First-principles data

Calculations on Be3Hf2O7 (P-421m, No. 113) with DFT-r2SCAN yield a B0 of 207 GPa.